{"formula": "BuSH adsorbed on bare α-MoO3(010)", "case": "coverage 0.77 per nm², intact", "xc": "r2SCAN+rVV10", "remark": "the gap nearly closes, so it's sensitive to the cell and method", "net Bader charge of the adsorbate [e]": 0.13, "vacuum-level change caused by the adsorbate [eV]": -0.51}
{"formula": "Si2Cl6 adsorbed on Si-terminated CoSi2(111) precovered with 2.7 Co per nm²", "case": "1.12 nm² cell", "xc": "rev-vdW-DF2", "net Bader charge of the adsorbate [e]": -0.11, "adsorption-induced work function change [eV]": -0.68, "ω_max of the adsorbate (harmonic) [cm⁻¹]": 576}
{"formula": "adsorbed atomic Cl on Si-terminated, (112)-oriented tetragonal MoSi2 predosed with O to a coverage of 9.7 × 10¹⁴ atoms/cm²", "case": "1.24 nm² cell", "xc": "rev-vdW-DF2", "remark": "the surface itself rearranges; the layer rearranges into a lower form than its reference; the layer has a lower arrangement that the search missed; the search may have missed a lower arrangement of the layer; may include a further rebuilding of the surface", "net Bader charge of the adsorbate [e]": -0.70, "adsorption-induced work function change [eV]": 0.20, "ω_max of the adsorbate (harmonic) [cm⁻¹]": 334}
{"formula": "O3 adsorbed on fluorinated rutile TiO2(110), with 5.2 terminal F and 5.2 bridging F per nm²", "case": "coverage 0.87 per nm², intact", "xc": "r2SCAN+rVV10", "remark": "the surface is metastable, as it has a lower form", "net Bader charge of the adsorbate [e]": 0.01, "vacuum-level change caused by the adsorbate [eV]": -0.20}
{"formula": "Hf(MeCp)(NH2) adsorbed on Hf/N-terminated HfN(100)", "xc": "rev-vdW-DF2", "remark": "the program warned about an electronic state", "net Bader charge of the adsorbate [e]": -0.13, "ΔΦ (after minus before adsorption) at one adsorbate per 1.03 nm² [eV]": -0.08, "ω_max of the adsorbate (harmonic) [cm⁻¹]": 3401}
{"formula": "acetic acid adsorbed on amorphous HfO2 with 6.7 F per nm²", "case": "coverage 0.84 per nm², intact", "xc": "r2SCAN+rVV10", "remark": "one small patch, and a learned potential made the glass; the surface is metastable, as it has a lower form; at best metastable, as a reacted form is lower in r2SCAN+rVV10; a bond of the surface opens", "net Bader charge of the adsorbate [e]": 0.08, "vacuum-level change caused by the adsorbate [eV]": -0.74}
{"formula": "Ti(N(CH3)2)2(C2H5)Cl adsorbed on Al-terminated γ-TiAl(110)", "xc": "rev-vdW-DF2", "net Bader charge of the adsorbate [e]": -1.55, "ΔΦ (after minus before adsorption) at one adsorbate per 1.83 nm² [eV]": -0.47, "ω_max of the adsorbate (harmonic) [cm⁻¹]": 3058}
{"formula": "AlHBr adsorbed on the (110) facet of Al3Ta with Al as the terminating layer", "xc": "rev-vdW-DF2", "net Bader charge of the adsorbate [e]": -0.44, "ΔΦ (after minus before adsorption) at one adsorbate per 1.4 nm² [eV]": 0.34, "ω_max of the adsorbate (harmonic) [cm⁻¹]": 1267}